3C-SiC (F-43m), Cl on C's site, 3C polytype, charge +2, spin 1/2, about Td symmetry, nucleus: Si with 3 C at 1.82 Å and 1 Cl at 2.31 Å, with the most spin, mean of 4 alike
functional: HSE06 hybrid DFT
remark: the cell is far too small for this state; the isotropic part lacks core polarization
principal ²⁹Si hyperfine value (smallest in size): -6.93 MHz
principal ²⁹Si hyperfine value (middle in size): -6.93 MHz
principal ²⁹Si hyperfine value (largest in size): -27.7 MHz

beta-Si₃N₄, carbon–oxygen defect pair (C_N–Oᵢ), charge +2, spin 1/2, on the N site with 3 Si at a mean 1.73 Å, about C1 symmetry, nucleus: Si with 3 N at 1.67 to 1.70 Å and 1 O at 1.78 Å, 2.62 Å from the atom with the most spin
functional: HSE06 hybrid DFT
remark: the isotropic part lacks core polarization
principal ²⁹Si hyperfine value (smallest in size): -28.3 MHz
principal ²⁹Si hyperfine value (middle in size): -28.8 MHz
principal ²⁹Si hyperfine value (largest in size): -36.8 MHz

c-Si, aluminum–vacancy pair (Al_Si–Va_Si), charge 0, spin 1/2, about C2h symmetry, nucleus: Si with 4 Si at 2.34 to 2.36 Å, 2.36 Å from the atom with the most spin, mean of 4 alike
functional: HSE06 hybrid DFT
remark: sensitive to the k-mesh; the isotropic part lacks core polarization
principal ²⁹Si hyperfine value (smallest in size): -0.30 MHz
principal ²⁹Si hyperfine value (middle in size): 0.54 MHz
principal ²⁹Si hyperfine value (largest in size): -6.82 MHz

alpha-quartz SiO₂ (P3₂21, trigonal), nitrogen in an interstitial position (Nᵢ), charge 0, spin 1/2, about C1 symmetry, nucleus: Si with 4 O at 1.61 to 1.62 Å, 2.74 Å from the atom with the most spin
functional: HSE06 hybrid DFT
remark: the isotropic part lacks core polarization
principal ²⁹Si hyperfine value (smallest in size): -0.36 MHz
principal ²⁹Si hyperfine value (middle in size): 1.24 MHz
principal ²⁹Si hyperfine value (largest in size): 1.27 MHz